According to HSE06+D3(BJ), V_S near the a-SiO2/1L-MoS2 interface (monolayer MoS2 side of interface 1, 1.5 Å in, site with 3 Mo neighbours) (remark: one site in one model) has a net magnetic moment (spin only) in charge state 0 of 0.00 Bohr magnetons and a minimum Mo–Mo distance across the vacancy (q = 0) of 3.08 Å.
According to hybrid DFT (HSE06), V_Si + H near the interface of an amorphous SiO2 film on amorphous InGaZnO4 (z = 1.8 Å into amorphous SiO2, with z = 0 at interface 1) (remark: one site in one model; the passivant doesn't stay bonded at the defect; the defect moves or rebonds away from this site) has a net magnetic moment (spin only) in charge state -3 of 0.00 Bohr magnetons, a closest-neighbor bond length of the H atom, to O, charge state -3 of 0.969 Å and an IAO-based partial atomic charge on H at total charge -3 of 0.41 e.
According to hybrid DFT (HSE06), a regular Ge-Ge bond with added 2 H near the interface of nitrided GeO2 on Ge(001) (1.1 Å into the Ge from interface 2) (remark: one site in one model; the passivant doesn't stay bonded at the defect; its depth differs with its charge) has a net magnetic moment (spin only) in charge state +4 of 0.00 Bohr magnetons.
At the hybrid DFT (HSE06) level, interstitial O near the interface of Al2O3 on Ge(001) (6.3 Å into the amorphous Al2O3 from interface 2, the lower (001) face of Ge against Al2O3, bonded to 1 Al + 1 O at charge 0) (remark: one site in one model) shows a net magnetic moment (spin only) in charge state 0 of 0.00 Bohr magnetons, a nearest-neighbour distance of the O atom (O–O), q = 0 of 1.492 Å and an IAO-based partial atomic charge on O at total charge 0 of -0.46 e.
According to hybrid DFT (HSE06), adsorbed Hf atom (Hf_ad) on free-standing monolayer 1T-HfS2 (remark: the spin is unsure; such sites, shapes and spins missed their lab check) has a spin magnetic moment per supercell, charge state +2 of 2 Bohr magnetons and a spin magnetic moment per supercell, charge state +1 of 3 Bohr magnetons.
At the hybrid DFT (HSE06) level, the V_GaH_2 complex near the Al2SiO5/GaN(0001) interface (Ga-face GaN(0001)/Al2SiO5, interface no. 1, 3.5 Å on the GaN side) (remark: one site in one model) shows a net magnetic moment (spin only) in charge state +3 of 2 Bohr magnetons and a Hirshfeld spin population of the most spin-polarized atom, N, charge state +3 of 0.83 Bohr magnetons.
At the hybrid DFT (HSE06) level, a near-interfacial C_i defect in the Al2O3-on-4H-SiC(0001) structure (0.5 Å from interface 2 on the amorphous Al2O3 side, C face (000-1) of 4H-SiC, q = +2: 1 C + 3 Si bonds, q = -4: 2 Al + 1 C + 1 Si bonds) (remark: one site in one model; involves a charge that breaks a bond of the interface's own) shows a net magnetic moment (spin only) in charge state -3 of 1 Bohr magnetons, a closest-neighbor bond length of the C atom, to O, charge state -3 of 1.424 Å, an IAO-based partial atomic charge on C at total charge -3 of -0.16 e and a Hirshfeld spin population of the most spin-polarized atom, C, charge state -3 of 0.50 Bohr magnetons.
According to hybrid DFT (HSE06), an As-site vacancy near the interface of Al2O3 atop As-terminated In0.5Ga0.5As(001) (depth 3.8 Å into In0.5Ga0.5As from interface 1 (top As-terminated In0.5Ga0.5As(001)/Al2O3 interface), bonded to 2 Ga and 2 In) (remark: one site in one model) has a net magnetic moment (spin only) in charge state -1 of 0.00 Bohr magnetons and a minimum Ga-In distance across the vacancy (q = -1) of 2.69 Å.
At the HSE06+D3(BJ) level, W at the Hf site near the interface of a-HfO2 on ML WSe2 (distance to interface 1 = 2.7 Å, in a-HfO2, O coordination number 7) (remark: one site in one model) shows a net magnetic moment (spin only) in charge state -2 of 0.00 Bohr magnetons, a closest-neighbor bond length of the W atom, to O, charge state -2 of 1.960 Å and an IAO-based partial atomic charge on W at total charge -2 of 1.19 e.
According to hybrid DFT (HSE06), interstitial H near the interface of orthorhombic HfO2(100) on amorphous SiO2 (1.9 Å into the amorphous SiO2 from interface 1, bonded to 1 O at charge +1, bonded to 1 Si at charge -1) (remark: one site in one model) has a net magnetic moment (spin only) in charge state +1 of 0.00 Bohr magnetons, a closest-neighbor bond length of the H atom, to O, charge state +1 of 0.964 Å and an IAO-based partial atomic charge on H at total charge +1 of 0.42 e.
According to hybrid DFT (HSE06), a near-interfacial C_i defect in the SiO2-on-4H-SiC(11-20) structure (d = 0.7 Å into 4H-SiC (interface 2), q = +2: 1 C + 3 Si bonded, q = -2: 1 C + 3 Si bonded) (remark: one site in one model; the defect moves or rebonds away from this site) has a net magnetic moment (spin only) in charge state 0 of 0.00 Bohr magnetons, a nearest-neighbour distance of the C atom (C–C), q = 0 of 1.597 Å and an IAO-based partial atomic charge on C at total charge 0 of -0.78 e.
According to hybrid DFT (HSE06), a Si vacancy with added H near the interface of pseudomorphic Si0.75Ge0.25 on Si(001) (3.4 Å into the Si0.75Ge0.25 from interface 1) (remark: one site in one model) has a net magnetic moment (spin only) in charge state +1 of 0.00 Bohr magnetons, a closest-neighbor bond length of the H atom, to Si, charge state +1 of 1.491 Å and an IAO-based partial atomic charge on H at total charge +1 of -0.10 e.
According to hybrid DFT (HSE06), hydrogen interstitial near the heterointerface of an amorphous ZrO2 film on amorphous Al2O3 (distance to interface 2 = 1.9 Å, in a-ZrO2, CN(O) = 1 at q = +1, CN(Zr) = 2 at q = -1) (remark: one site in one model) has a net magnetic moment (spin only) in charge state +1 of 0.00 Bohr magnetons, a closest-neighbor bond length of the H atom, to O, charge state +1 of 0.979 Å and an IAO-based partial atomic charge on H at total charge +1 of 0.38 e.
According to hybrid DFT (HSE06), In-for-Se substitution in a freestanding 1T-phase PtSe2 monolayer (remark: such sites, shapes and spins missed their lab check) has a spin magnetic moment per supercell, charge state -1 of 0.0 Bohr magnetons, a separation between the In atom and its closest neighbour, Pt, for q = -1 of 2.58 Å, a q_Bader(In), charge state -1 of 0.91 e, a spin magnetic moment per supercell, charge state -2 of 1 Bohr magnetons, a separation between the In atom and its closest neighbour, Pt, for q = -2 of 2.67 Å and a q_Bader(In), charge state -2 of 0.72 e.
At the hybrid DFT (HSE06) level, an O vacancy near the interface of amorphous La2O3 on amorphous SiO2 (1.5 Å into the amorphous La2O3 from interface 2, at a site bonded to 4 La) (remark: one site in one model) shows a net magnetic moment (spin only) in charge state +1 of 1 Bohr magnetons, a minimum La–La distance across the vacancy (q = +1) of 4.00 Å and a Hirshfeld spin population of the most spin-polarized atom, La, charge state +1 of 0.29 Bohr magnetons.
According to hybrid DFT (HSE06), interstitial B near the interface of Si4O5N2 on Si(001) (0.5 Å into the amorphous Si4O5N2 from interface 2, bonded to 1 O + 2 Si at charge +1, bonded to 1 N + 1 O + 1 Si at charge -1) (remark: one site in one model; its depth differs with its charge) has a net magnetic moment (spin only) in charge state +1 of 0.00 Bohr magnetons, a closest-neighbor bond length of the B atom, to O, charge state +1 of 1.364 Å and an IAO-based partial atomic charge on B at total charge +1 of -0.10 e.
According to hybrid DFT (HSE06), an N vacancy near the Si2N2O-on-Si(001) interface after F addition to the defect (depth in Si = 0.2 Å, relative to interface 1) (remark: one site in one model) has a net magnetic moment (spin only) in charge state -1 of 1 Bohr magnetons, a closest-neighbor bond length of the F atom, to Si, charge state -1 of 1.587 Å, an IAO-based partial atomic charge on F at total charge -1 of -0.53 e and a Hirshfeld spin population of the most spin-polarized atom, Si, charge state -1 of 0.43 Bohr magnetons.
At the HSE06-D3(BJ) on r²SCAN+rVV10 geometries level, one H2 molecule on free-standing graphene with a four-atom hole (one C and its three neighbours) (saddle-point configuration for penetration) (remark: the spin state depends on the k-mesh) shows a total magnetic moment of 1 Bohr magnetons.
According to hybrid DFT (HSE06), the nitrogen-vacancy–oxygen complex near the interface of SiO2-capped GaN(1-100) (located in GaN, interface 1 at a distance of 0.5 Å) (remark: one site in one model) has a net magnetic moment (spin only) in charge state 0 of 1 Bohr magnetons, a closest-neighbor bond length of the O atom, to Si, charge state 0 of 1.696 Å, an IAO-based partial atomic charge on O at total charge 0 of -0.78 e and a Hirshfeld spin population of the most spin-polarized atom, Ga, charge state 0 of 0.37 Bohr magnetons.
According to hybrid DFT (HSE06), O_i near the o-Hf0.5Zr0.5O2(100)/a-SiO2 interface (0.2 Å into the orthorhombic Hf0.5Zr0.5O2 from interface 1, bonded to 1 Hf + 2 Zr at charge +1, bonded to 1 Hf + 2 Zr at charge -2) (remark: one site in one model; the defect moves or rebonds away from this site) has a net magnetic moment (spin only) in charge state 0 of 0.00 Bohr magnetons, a closest-neighbor bond length of the O atom, to Hf, charge state 0 of 2.121 Å and an IAO-based partial atomic charge on O at total charge 0 of -0.82 e.
At the hybrid DFT (HSE06) level, H interstitial near the HfSiO4–Si(001) interface (0.1 Å into the Si from interface 1, the upper (001) face of Si against HfSiO4, bonded to 1 O at charge +1, bonded to 1 Si at charge -1) (remark: one site in one model; its rebonding leaves an atom further out short of a bond) shows a net magnetic moment (spin only) in charge state 0 of 1 Bohr magnetons, a closest-neighbor bond length of the H atom, to Si, charge state 0 of 1.509 Å, an IAO-based partial atomic charge on H at total charge 0 of -0.07 e and a Hirshfeld spin population of the most spin-polarized atom, Si, charge state 0 of 0.41 Bohr magnetons.
At the hybrid DFT (HSE06) level, a Si dangling bond (backed by one Ge, one O and one Si) with Sb in place of the Si near the interface of HfO2/SiO2 on Si0.5Ge0.5(001) strained to Si (interface 1 (upper (001) face of Si0.5Ge0.5 under SiO2), 0.6 Å into Si0.5Ge0.5) (remark: one site in one model) shows a net magnetic moment (spin only) in charge state -1 of 1 Bohr magnetons, a closest-neighbor bond length of the Sb atom, to Si, charge state -1 of 2.551 Å, an IAO-based partial atomic charge on Sb at total charge -1 of 0.18 e and a Hirshfeld spin population of the most spin-polarized atom, Sb, charge state -1 of 0.61 Bohr magnetons.
At the hybrid DFT (HSE06) level, free-standing Janus MoSSe ML (2H) containing F at one S site (remark: such sites, shapes and spins missed their lab check) shows a spin magnetic moment per supercell, charge state +1 of 0.0 Bohr magnetons, a separation between the F atom and its closest neighbour, Mo, for q = +1 of 2.21 Å, a q_Bader(F), charge state +1 of -0.73 e, a spin magnetic moment per supercell, charge state 0 of 1 Bohr magnetons, a separation between the F atom and its closest neighbour, Mo, for q = 0 of 2.14 Å and a q_Bader(F), charge state 0 of -0.74 e.
According to hybrid DFT (HSE06), an O vacancy with added NH near the interface of amorphous Al2O3 on amorphous SiO2 (1.2 Å into the amorphous Al2O3 from interface 1) (remark: one site in one model; the passivant doesn't stay bonded at the defect) has a net magnetic moment (spin only) in charge state +4 of 0.00 Bohr magnetons.
According to hybrid DFT (HSE06), an O vacancy with added NH near the interface of amorphous Al2O3 on amorphous InGaZnO4 (0.4 Å into the amorphous Al2O3 from interface 2) (remark: one site in one model; the passivant doesn't stay bonded at the defect) has a net magnetic moment (spin only) in charge state +6 of 0.00 Bohr magnetons.
At the rev-vdW-DF2 on r²SCAN+rVV10 geometries level, a single O2 molecule on a suspended h-BN monolayer with a two-ring decavacancy whose 8 edge atoms are each saturated by a single H (penetration transition state, optimized defect has two distinct faces, one denoted upper) (remark: the molecule can also react with the sheet) shows a total magnetic moment of 2 Bohr magnetons.
At the hybrid DFT (HSE06) level, regular As-As bond + O, near the Al2O3/GaAs(001) interface, As-terminated (distance from interface 1 1.0 Å, within GaAs, upper (001) face ending in As and adjoining Al2O3) (remark: one site in one model; the defect moves or rebonds away from this site) shows a net magnetic moment (spin only) in charge state +1 of 1 Bohr magnetons, a closest-neighbor bond length of the O atom, to Al, charge state +1 of 1.745 Å, an IAO-based partial atomic charge on O at total charge +1 of -0.81 e and a Hirshfeld spin population of the most spin-polarized atom, As, charge state +1 of 0.65 Bohr magnetons.
At the hybrid DFT (HSE06) level, Al-site Ga near the a-Al2O3/a-InGa3Zn2O8 interface (distance to interface 2 = 2.0 Å, in a-Al2O3, O coordination number 4) (remark: one site in one model) shows a net magnetic moment (spin only) in charge state 0 of 0.00 Bohr magnetons, a closest-neighbor bond length of the Ga atom, to O, charge state 0 of 1.759 Å and an IAO-based partial atomic charge on Ga at total charge 0 of 1.16 e.
At the hybrid DFT (HSE06) level, interstitial O near the interface of amorphous HfO2 on amorphous InGa3Zn2O8 (0.0 Å into the amorphous HfO2 from interface 2, bonded to 2 O at charge +2, bonded to 2 Hf + 1 In + 1 Zn at charge -2) (remark: one site in one model; its depth differs with its charge) shows a net magnetic moment (spin only) in charge state +1 of 1 Bohr magnetons, a nearest-neighbour distance of the O atom (O–O), q = +1 of 1.290 Å, an IAO-based partial atomic charge on O at total charge +1 of -0.34 e and a Hirshfeld spin population of the most spin-polarized atom, O, charge state +1 of 0.48 Bohr magnetons.
At the hybrid DFT (HSE06) level, O-site N near the a-Al2O3/a-InGaZn4O7 interface (site in the amorphous Al2O3 film, 0.8 Å off interface 1, bonds to 2 aluminum and 1 zinc) (remark: one site in one model) shows a net magnetic moment (spin only) in charge state 0 of 1 Bohr magnetons, a closest-neighbor bond length of the N atom, to Al, charge state 0 of 1.867 Å, an IAO-based partial atomic charge on N at total charge 0 of -0.88 e and a Hirshfeld spin population of the most spin-polarized atom, N, charge state 0 of 0.76 Bohr magnetons.
According to hybrid DFT (HSE06), an O vacancy with added H near the interface of SiO2 on the polar faces of Al0.25Ga0.75N (1.0 Å into the amorphous SiO2 from interface 1, the metal face, (0001), of Al0.25Ga0.75N against SiO2) (remark: one site in one model; the passivant doesn't stay bonded at the defect) has a net magnetic moment (spin only) in charge state +3 of 0.00 Bohr magnetons, a closest-neighbor bond length of the H atom, to O, charge state +3 of 0.980 Å and an IAO-based partial atomic charge on H at total charge +3 of 0.41 e.
According to hybrid DFT (HSE06), Pb-for-Sn substitution in a freestanding 1T-phase SnSe2 monolayer (remark: such sites, shapes and spins missed their lab check) has a spin magnetic moment per supercell, charge state +2 of 0.0 Bohr magnetons, a separation between the Pb atom and its closest neighbour, Se, for q = +2 of 2.68 Å, a q_Bader(Pb), charge state +2 of 1.06 e, a spin magnetic moment per supercell, charge state +1 of 1 Bohr magnetons, a separation between the Pb atom and its closest neighbour, Se, for q = +1 of 2.83 Å and a q_Bader(Pb), charge state +1 of 0.98 e.